When Ge$_{2}$Si$_{5}$C$_{5}$ (Cm) is calculated with PBEsol, the average DOS within approximately ±0.4 eV of the Fermi level is 0.134 states/eV per atom.
When a neutral Ge-on-Si antisite in Si2CGe (P-4m2) (under -1% of biaxial strain in the (001) plane (on the ordered crystal's own axes), 32-atom cell) is calculated with r2SCAN+rVV10, the average DOS within approximately ±0.4 eV of the Fermi level is 0.157 states/eV per atom.
We ran LDA on germanium on the tin site (site 2 of 2) in Ag$_{5}$NiSn$_{2}$ (Pmm2) (12.5% Ge doping) and found that its average DOS within approximately ±0.4 eV of the Fermi level is 0.334 states/eV per atom.
We ran r2SCAN+rVV10 on a neutral Si vacancy (site 7 of 7) in W3MoGeSi7 (Cm) (36-atom cell) and found that its average DOS within approximately ±0.4 eV of the Fermi level is 0.300 states/eV per atom.